{"compound": "one Na atom on free-standing pristine monolayer h-BN", "system": "at the transition state for passing through", "method": "r²SCAN+rVV10", "distance from the sheet's mid-plane [Å]": 0.02, "QTAIM charge of Na [e]": 0.83, "Hirshfeld moment on Na [Bohr magnetons]": 0.04, "total spin magnetic moment [Bohr magnetons]": 1, "closest Na–N distance [Å]": 1.95, "closest Na–B distance [Å]": 2.06}
{"compound": "Ir single atom on defective free-standing graphene with one C vacancy", "system": "transition state for permeation through the layer", "method": "r²SCAN+rVV10", "distance from the sheet's mid-plane [Å]": 0.21, "QTAIM charge of Ir [e]": 0.42, "Hirshfeld moment on Ir [Bohr magnetons]": 0.00, "total spin magnetic moment [Bohr magnetons]": 0, "closest Ir–C distance [Å]": 1.78, "deformation energy, E_def, of the 2D sheet [eV]": 2.58}
{"compound": "one Co atom on free-standing pristine monolayer 1T-PtSe2", "system": "at its deepest site", "method": "r²SCAN+rVV10", "distance from the sheet's mid-plane [Å]": 1.27, "QTAIM charge of Co [e]": 0.68, "Hirshfeld moment on Co [Bohr magnetons]": 2.01, "total spin magnetic moment [Bohr magnetons]": 3, "closest Co–Se distance [Å]": 2.27, "closest Co–Pt distance [Å]": 2.46}
{"compound": "one tin atom on an unsupported, defect-free monolayer of 1T-TiS2", "system": "at its final position after adsorption", "method": "r²SCAN+rVV10", "remark": "this method missed its lab check", "distance from the sheet's mid-plane [Å]": 3.17}
{"compound": "Zr (single atom) / free-standing pristine 1L 1H-NbS2", "system": "at its final position after adsorption", "method": "rev-vdW-DF2", "remark": "the same calculation in r2SCAN+rVV10 missed its lab check", "distance from the sheet's mid-plane [Å]": 2.52}
{"compound": "one molybdenum atom on an unsupported, defect-free monolayer of 1T-PtSe2", "system": "most stable binding configuration", "method": "r²SCAN+rVV10", "distance from the sheet's mid-plane [Å]": 0.42, "QTAIM charge of Mo [e]": 1.27, "Hirshfeld moment on Mo [Bohr magnetons]": 1.41, "total spin magnetic moment [Bohr magnetons]": 2, "closest Mo–Se distance [Å]": 2.40, "closest Mo–Pt distance [Å]": 2.54}
{"compound": "one Rh atom on free-standing monolayer 1H-WS2 with two neighbouring empty S columns", "system": "at the transition state for passing through", "method": "r²SCAN+rVV10", "distance from the sheet's mid-plane [Å]": 0.22, "QTAIM charge of Rh [e]": -0.68, "Hirshfeld moment on Rh [Bohr magnetons]": 0.08, "total spin magnetic moment [Bohr magnetons]": 1, "closest Rh–W distance [Å]": 2.30, "deformation energy, E_def, of the 2D sheet [eV]": 3.63}
{"compound": "one potassium atom on a suspended hexagonal BN single layer with a four-atom nanopore centred on a missing N site, its three neighbours also missing", "system": "transition state for permeation through the layer", "method": "r²SCAN+rVV10", "distance from the sheet's mid-plane [Å]": 0.03, "QTAIM charge of K [e]": 0.85, "Hirshfeld moment on K [Bohr magnetons]": 0.01, "total spin magnetic moment [Bohr magnetons]": 1, "closest K–N distance [Å]": 2.54, "closest K–B distance [Å]": 2.83}
{"compound": "Pd adatom on free-standing graphene with a hexavacancy (one six-membered ring missing) whose 6 rim atoms are replaced by O", "system": "at its final position after adsorption", "method": "r²SCAN+rVV10", "remark": "this method missed its lab check", "distance from the sheet's mid-plane [Å]": 2.09}
{"compound": "one Sb adatom on a free-standing one-layer h-BN sheet with a single B vacancy whose 3 rim atoms are O in place of the host atoms", "system": "at its final position after adsorption", "method": "r²SCAN+rVV10", "remark": "this method missed its lab check", "distance from the sheet's mid-plane [Å]": 3.26}
{"compound": "one scandium atom on an unsupported, defect-free monolayer of 1T-PtSe2", "system": "most stable binding configuration", "method": "r²SCAN+rVV10", "distance from the sheet's mid-plane [Å]": 0.64, "QTAIM charge of Sc [e]": 1.76, "Hirshfeld moment on Sc [Bohr magnetons]": 0.01, "total spin magnetic moment [Bohr magnetons]": 1, "closest Sc–Pt distance [Å]": 2.45, "closest Sc–Se distance [Å]": 2.58}
{"compound": "Nb (single atom) / free-standing pristine 1L 1H-WSe2", "system": "at its final position after adsorption", "method": "r²SCAN+rVV10", "remark": "this method missed its lab check", "distance from the sheet's mid-plane [Å]": 3.17}
{"compound": "one silver atom on an unsupported, defect-free monolayer of 1T-HfS2", "system": "at its final position after adsorption", "method": "r²SCAN+rVV10", "remark": "this method missed its lab check", "distance from the sheet's mid-plane [Å]": 2.97}
{"compound": "one scandium atom on a suspended hexagonal BN single layer with a four-atom nanopore centred on a missing B site, its three neighbours also missing", "system": "at its final position after adsorption", "method": "r²SCAN+rVV10", "remark": "this method missed its lab check", "distance from the sheet's mid-plane [Å]": 0.01}
{"compound": "one Fe atom on free-standing graphene with a divacancy whose 4 rim atoms are each terminated by one H", "system": "at its final position after adsorption", "method": "r²SCAN+rVV10", "remark": "this method missed its lab check", "distance from the sheet's mid-plane [Å]": 0.19}
{"compound": "one magnesium atom on an unsupported, defect-free monolayer of 1T-ZrS2", "system": "transition state for permeation through the layer", "method": "r²SCAN+rVV10", "distance from the sheet's mid-plane [Å]": 0.00, "QTAIM charge of Mg [e]": 1.65, "closest Mg–S distance [Å]": 2.42, "closest Mg–Zr distance [Å]": 2.75, "deformation energy, E_def, of the 2D sheet [eV]": 4.36}
{"compound": "one Nb atom on free-standing graphene with a divacancy", "system": "where it lands", "method": "r²SCAN+rVV10", "remark": "this method missed its lab check", "distance from the sheet's mid-plane [Å]": 0.93}
{"compound": "single Al atom on unsupported single-vacancy (SV) graphene, one C removed and the 3 vacancy-edge atoms exchanged for N", "system": "transition state for permeation through the layer", "method": "r²SCAN+rVV10", "distance from the sheet's mid-plane [Å]": 0.00, "QTAIM charge of Al [e]": 2.49, "closest Al–N distance [Å]": 1.68, "deformation energy, E_def, of the 2D sheet [eV]": 1.67}
{"compound": "Ir single atom + 2 V_Se2 (adjacent columns) in free-standing 1H-WSe2 monolayer", "system": "transition state for permeation through the layer", "method": "r²SCAN+rVV10", "remark": "the top is a crossing of two electronic states", "distance from the sheet's mid-plane [Å]": 0.96, "QTAIM charge of Ir [e]": -0.81, "Hirshfeld moment on Ir [Bohr magnetons]": 0.13, "total spin magnetic moment [Bohr magnetons]": 1, "closest Ir–W distance [Å]": 2.38, "closest Ir–Se distance [Å]": 2.60}
{"compound": "free-standing monolayer h-BN with a four-atom hole (one N and its three neighbours) whose 6 rim atoms each carry one H, plus one adsorbed Pt atom", "system": "transition state for permeation through the layer", "method": "r²SCAN+rVV10", "distance from the sheet's mid-plane [Å]": 0.13, "QTAIM charge of Pt [e]": -0.16, "Hirshfeld moment on Pt [Bohr magnetons]": 0.00, "total spin magnetic moment [Bohr magnetons]": 0, "closest Pt–N distance [Å]": 2.05, "deformation energy, E_def, of the 2D sheet [eV]": 1.11}
{"compound": "Ni single atom on defective free-standing 1H-WS2 monolayer with a seven-atom vacancy (1 W + its 6 S neighbours)", "system": "most stable binding configuration", "method": "r²SCAN+rVV10", "distance from the sheet's mid-plane [Å]": 0.00, "QTAIM charge of Ni [e]": -0.12, "Hirshfeld moment on Ni [Bohr magnetons]": 1.00, "total spin magnetic moment [Bohr magnetons]": 0, "closest Ni–W distance [Å]": 2.53}
{"compound": "Mo single atom on free-standing 1L h-BN with a four-atom vacancy cluster (one N plus three neighbours) whose 6 rim atoms are substituted by O", "system": "at its final position after adsorption", "method": "r²SCAN+rVV10", "remark": "this method missed its lab check", "distance from the sheet's mid-plane [Å]": 1.80}
{"compound": "single Sn atom on freestanding monolayer 1H-WS2 with a V_W defect", "system": "most stable binding configuration", "method": "r²SCAN+rVV10", "distance from the sheet's mid-plane [Å]": 0.00, "QTAIM charge of Sn [e]": 1.63, "closest Sn–S distance [Å]": 2.51, "closest Sn–W distance [Å]": 3.21}
{"compound": "single Fe adatom on a free-standing pristine GaS monolayer", "system": "at its final position after adsorption", "method": "r²SCAN+rVV10", "remark": "this method missed its lab check", "distance from the sheet's mid-plane [Å]": 3.90}
{"compound": "one lead atom on a free-standing graphene sheet with a double-vacancy defect", "system": "at its final position after adsorption", "method": "r²SCAN+rVV10", "remark": "this method missed its lab check", "distance from the sheet's mid-plane [Å]": 2.10}
{"compound": "one Na atom on free-standing graphene with a 555-777 divacancy", "system": "transition state for permeation through the layer", "method": "r²SCAN+rVV10", "distance from the sheet's mid-plane [Å]": 0.00, "QTAIM charge of Na [e]": 0.79, "Hirshfeld moment on Na [Bohr magnetons]": 0.00, "total spin magnetic moment [Bohr magnetons]": 0, "closest Na–C distance [Å]": 1.79, "deformation energy, E_def, of the 2D sheet [eV]": 2.99}
{"compound": "one Co adatom on freestanding perfect 1H-WSe2 monolayer with the in-plane lattice expanded by 2% biaxially", "system": "transition state for permeation through the layer", "method": "r²SCAN+rVV10", "distance from the sheet's mid-plane [Å]": 1.70, "QTAIM charge of Co [e]": 0.19, "Hirshfeld moment on Co [Bohr magnetons]": 1.09, "total spin magnetic moment [Bohr magnetons]": 1, "closest Co–W distance [Å]": 2.14, "closest Co–Se distance [Å]": 2.20}
{"compound": "one potassium atom on an unsupported, defect-free monolayer of 1T-PtS2", "system": "at its final position after adsorption", "method": "r²SCAN+rVV10", "remark": "this method missed its lab check", "distance from the sheet's mid-plane [Å]": 3.67}
{"compound": "single Au atom on unsupported single-vacancy (SV) graphene, one C removed and the 3 vacancy-edge atoms exchanged for N", "system": "at its final position after adsorption", "method": "r²SCAN+rVV10", "remark": "this method missed its lab check", "distance from the sheet's mid-plane [Å]": 1.83}
{"compound": "one Li atom on free-standing monolayer graphene with three missing atoms forming a trivacancy", "system": "at its final position after adsorption", "method": "r²SCAN+rVV10", "remark": "this method missed its lab check", "distance from the sheet's mid-plane [Å]": 1.12}
{"compound": "one cesium atom on an unsupported, defect-free monolayer of 1T-PtSe2", "system": "transition state for permeation through the layer", "method": "r²SCAN+rVV10", "distance from the sheet's mid-plane [Å]": 0.44, "QTAIM charge of Cs [e]": 0.74, "Hirshfeld moment on Cs [Bohr magnetons]": 0.03, "total spin magnetic moment [Bohr magnetons]": 1, "closest Cs–Pt distance [Å]": 3.10, "closest Cs–Se distance [Å]": 3.13}
{"compound": "lone Ag atom on free-standing graphene with a single C vacancy, strained by +4% biaxially", "system": "transition state for permeation through the layer", "method": "r²SCAN+rVV10", "distance from the sheet's mid-plane [Å]": 0.00, "QTAIM charge of Ag [e]": 0.56, "Hirshfeld moment on Ag [Bohr magnetons]": 0.10, "total spin magnetic moment [Bohr magnetons]": 1, "closest Ag–C distance [Å]": 1.87, "deformation energy, E_def, of the 2D sheet [eV]": 1.61}